r2SCAN+rVV10 run on triclinic C14H15NO5 [P-1, triclinic] finished: main component Vzz of the EFG tensor at N = -5.80 ×10²¹ V/m², EFG asymmetry (N) = 0.70, abs(CQ) for N = 2.87 MHz, N NQR frequency ν_NQR (highest line) = 2.65 MHz
r2SCAN+rVV10 run on C14H13N5O2S [P-1] finished: main component Vzz of the EFG tensor at S = -20.0 ×10²¹ V/m², EFG asymmetry (S) = 0.93, abs(CQ) for S = 33.6 MHz, S NQR frequency ν_NQR (highest line) = 19.1 MHz
r2SCAN meta-GGA run on hexagonal Sr2Ca2Zn3Si5 [P-6m2, hexagonal] finished: main component Vzz of the EFG tensor at Sr = -1.11 ×10²¹ V/m², EFG asymmetry (Sr) = 0.00, abs(CQ) for Sr = 8.15 MHz, Sr NQR frequency ν_NQR (highest line) = 1.36 MHz, main component Vzz of the EFG tensor at Ca = -0.19 ×10²¹ V/m², EFG asymmetry (Ca) = 0.00
r2SCAN meta-GGA run on RuTeSe [P21/c] finished: main component Vzz of the EFG tensor at Se = 22.4 ×10²¹ V/m², EFG asymmetry (Se) = 0.36
r2SCAN meta-GGA run on orthorhombic SrInAl [Pnma, orthorhombic] finished: main component Vzz of the EFG tensor at Sr = 2.22 ×10²¹ V/m², EFG asymmetry (Sr) = 0.14, abs(CQ) for Sr = 16.4 MHz, Sr NQR frequency ν_NQR (highest line) = 2.73 MHz, main component Vzz of the EFG tensor at In = -2.23 ×10²¹ V/m², EFG asymmetry (In) = 0.90
r2SCAN+rVV10 run on tetragonal CaCuBi2 [P4/nmm, tetragonal] finished: main component Vzz of the EFG tensor at Ca = -0.21 ×10²¹ V/m², EFG asymmetry (Ca) = 0.00, abs(CQ) for Ca = 0.204 MHz, Ca NQR frequency ν_NQR (highest line) = 0.044 MHz, main component Vzz of the EFG tensor at Cu = 0.30 ×10²¹ V/m², EFG asymmetry (Cu) = 0.00
r2SCAN+rVV10 run on rhombohedral TlBiS2 [R-3m, rhombohedral] finished: main component Vzz of the EFG tensor at Tl = -6.99 ×10²¹ V/m², EFG asymmetry (Tl) = 0.00, main component Vzz of the EFG tensor at Bi = 2.45 ×10²¹ V/m², EFG asymmetry (Bi) = 0.00, abs(CQ) for Bi = 25.0 MHz, Bi NQR frequency ν_NQR (highest line) = 4.17 MHz
r2SCAN meta-GGA run on orthorhombic YZr [Cmcm, orthorhombic] finished: main component Vzz of the EFG tensor at Y = 1.49 ×10²¹ V/m², EFG asymmetry (Y) = 0.71, main component Vzz of the EFG tensor at Zr = -4.84 ×10²¹ V/m², EFG asymmetry (Zr) = 0.25, abs(CQ) for Zr = 20.6 MHz, Zr NQR frequency ν_NQR (highest line) = 6.10 MHz
r2SCAN+rVV10 run on tetragonal TaSiSe [P4/nmm, tetragonal] finished: main component Vzz of the EFG tensor at Ta = -0.95 ×10²¹ V/m², EFG asymmetry (Ta) = 0.00, abs(CQ) for Ta = 73.0 MHz, Ta NQR frequency ν_NQR (highest line) = 15.6 MHz, main component Vzz of the EFG tensor at Si = -3.82 ×10²¹ V/m², EFG asymmetry (Si) = 0.00
r2SCAN meta-GGA run on tetragonal LaCoRuGa2 [I-4m2, tetragonal] finished: main component Vzz of the EFG tensor at Ga = -4.19 ×10²¹ V/m², EFG asymmetry (Ga) = 0.70, abs(CQ) for Ga = 17.3 MHz, Ga NQR frequency ν_NQR (highest line) = 9.34 MHz
r2SCAN meta-GGA run on monoclinic WNi4P16 [C2/c, monoclinic] finished: main component Vzz of the EFG tensor at W = -6.60 ×10²¹ V/m², EFG asymmetry (W) = 0.38
r2SCAN meta-GGA run on orthorhombic Zr2CuP [Amm2, orthorhombic] finished: main component Vzz of the EFG tensor at Cu = 3.07 ×10²¹ V/m², EFG asymmetry (Cu) = 0.33, abs(CQ) for Cu = 16.3 MHz, Cu NQR frequency ν_NQR (highest line) = 8.32 MHz, main component Vzz of the EFG tensor at P = -1.42 ×10²¹ V/m², EFG asymmetry (P) = 0.87
r2SCAN+U run on Na2CaPuCl8 [P2/m] finished: main component Vzz of the EFG tensor at Na = 0.74 ×10²¹ V/m², EFG asymmetry (Na) = 0.07, abs(CQ) for Na = 1.86 MHz, Na NQR frequency ν_NQR (highest line) = 0.930 MHz, main component Vzz of the EFG tensor at Ca = -4.57 ×10²¹ V/m², EFG asymmetry (Ca) = 0.42
r2SCAN+rVV10 run on rhombohedral K4HgAs2 [R-3m, rhombohedral] finished: main component Vzz of the EFG tensor at As = 15.1 ×10²¹ V/m², EFG asymmetry (As) = 0.00, abs(CQ) for As = 114 MHz, As NQR frequency ν_NQR (highest line) = 56.9 MHz
r2SCAN+U run on AgPdCrO4 [Imma] finished: main component Vzz of the EFG tensor at Ag = -3.10 ×10²¹ V/m², EFG asymmetry (Ag) = 0.00, main component Vzz of the EFG tensor at Cr = -3.28 ×10²¹ V/m², EFG asymmetry (Cr) = 0.87, abs(CQ) for Cr = 11.9 MHz, Cr NQR frequency ν_NQR (highest line) = 6.66 MHz
r2SCAN meta-GGA run on trigonal Sr6CuAg [P-31c, trigonal] finished: main component Vzz of the EFG tensor at Sr = -4.36 ×10²¹ V/m², EFG asymmetry (Sr) = 0.35, abs(CQ) for Sr = 32.1 MHz, Sr NQR frequency ν_NQR (highest line) = 5.30 MHz, main component Vzz of the EFG tensor at Cu = 0.36 ×10²¹ V/m², EFG asymmetry (Cu) = 0.00
r2SCAN meta-GGA run on monoclinic Y2Rh2Al3 [C2/m, monoclinic] finished: main component Vzz of the EFG tensor at Y = -8.90 ×10²¹ V/m², EFG asymmetry (Y) = 0.29, main component Vzz of the EFG tensor at Rh = 8.01 ×10²¹ V/m², EFG asymmetry (Rh) = 0.67
r2SCAN meta-GGA run on rhombohedral CrMn4Rh10Ga5 [R-3m, rhombohedral] finished: main component Vzz of the EFG tensor at Cr = -0.51 ×10²¹ V/m², EFG asymmetry (Cr) = 0.00, abs(CQ) for Cr = 1.86 MHz, Cr NQR frequency ν_NQR (highest line) = 0.929 MHz
r2SCAN meta-GGA run on wurtzstannite Cu2CdGeS4 finished: main component Vzz of the EFG tensor at Ge = 0.38 ×10²¹ V/m², EFG asymmetry (Ge) = 0.81, abs(CQ) for Ge = 1.79 MHz, Ge NQR frequency ν_NQR (highest line) = 0.282 MHz
r2SCAN meta-GGA run on Na3U2VSe6 [C2/m] finished: main component Vzz of the EFG tensor at V = -0.98 ×10²¹ V/m², EFG asymmetry (V) = 0.85, abs(CQ) for V = 1.24 MHz, V NQR frequency ν_NQR (highest line) = 0.245 MHz
r2SCAN meta-GGA run on tetragonal YRh5In4 [P4/mmm, tetragonal] finished: main component Vzz of the EFG tensor at Y = -0.64 ×10²¹ V/m², EFG asymmetry (Y) = 0.00
r2SCAN meta-GGA run on orthorhombic Zr6CoZn5 [Immm, orthorhombic] finished: main component Vzz of the EFG tensor at Co = 0.11 ×10²¹ V/m², EFG asymmetry (Co) = 0.86, abs(CQ) for Co = 1.13 MHz, Co NQR frequency ν_NQR (highest line) = 0.224 MHz
r2SCAN meta-GGA run on tetragonal ScTiIn2 [P4/mmm, tetragonal] finished: main component Vzz of the EFG tensor at Sc = 1.07 ×10²¹ V/m², EFG asymmetry (Sc) = 0.00, abs(CQ) for Sc = 5.70 MHz, Sc NQR frequency ν_NQR (highest line) = 1.22 MHz, main component Vzz of the EFG tensor at Ti = -0.05 ×10²¹ V/m², EFG asymmetry (Ti) = 0.00
r2SCAN+U run on KFe2Al3Si2O10(OH)2 [P1] finished: main component Vzz of the EFG tensor at K = 0.22 ×10²¹ V/m², EFG asymmetry (K) = 0.51, abs(CQ) for K = 0.327 MHz, K NQR frequency ν_NQR (highest line) = 0.170 MHz
r2SCAN+rVV10 run on hexagonal Y6RhSb2 [P-62m, hexagonal] finished: main component Vzz of the EFG tensor at Rh = 10.9 ×10²¹ V/m², EFG asymmetry (Rh) = 0.00, main component Vzz of the EFG tensor at Sb = -2.83 ×10²¹ V/m², EFG asymmetry (Sb) = 0.00, abs(CQ) for Sb = 37.1 MHz, Sb NQR frequency ν_NQR (highest line) = 11.1 MHz
r2SCAN+rVV10 run on orthorhombic TlCuZrTe2Se [Cmcm, orthorhombic] finished: main component Vzz of the EFG tensor at Se = 4.73 ×10²¹ V/m², EFG asymmetry (Se) = 0.56
r2SCAN meta-GGA run on tetragonal Ag5ScF8 [I-4, tetragonal] finished: main component Vzz of the EFG tensor at Sc = 0.30 ×10²¹ V/m², EFG asymmetry (Sc) = 0.00, abs(CQ) for Sc = 1.61 MHz, Sc NQR frequency ν_NQR (highest line) = 0.344 MHz
r2SCAN+U run on tetragonal YUSi2O8 [I-4m2, tetragonal] finished: main component Vzz of the EFG tensor at Y = 3.50 ×10²¹ V/m², EFG asymmetry (Y) = 0.00
r2SCAN+rVV10 run on Rb2Li2P2Se6 [C2/m] finished: main component Vzz of the EFG tensor at Rb = 3.54 ×10²¹ V/m², EFG asymmetry (Rb) = 0.32, abs(CQ) for Rb = 11.4 MHz, Rb NQR frequency ν_NQR (highest line) = 5.82 MHz, main component Vzz of the EFG tensor at Li = 0.154 ×10²¹ V/m², EFG asymmetry (Li) = 0.77
r2SCAN meta-GGA run on V12FeGa3 [Pmmm] finished: main component Vzz of the EFG tensor at Fe = 0.23 ×10²¹ V/m², EFG asymmetry (Fe) = 0.24
r2SCAN meta-GGA run on tetragonal Au2Zn [I4/mmm, tetragonal] finished: main component Vzz of the EFG tensor at Zn = -0.45 ×10²¹ V/m², EFG asymmetry (Zn) = 0.00, abs(CQ) for Zn = 1.33 MHz, Zn NQR frequency ν_NQR (highest line) = 0.398 MHz
r2SCAN+U run on trigonal AgNiCrF6 [P-31c, trigonal] finished: main component Vzz of the EFG tensor at Ag = -2.30 ×10²¹ V/m², EFG asymmetry (Ag) = 0.00, main component Vzz of the EFG tensor at Ni = 0.59 ×10²¹ V/m², EFG asymmetry (Ni) = 0.00, abs(CQ) for Ni = 2.31 MHz, Ni NQR frequency ν_NQR (highest line) = 1.16 MHz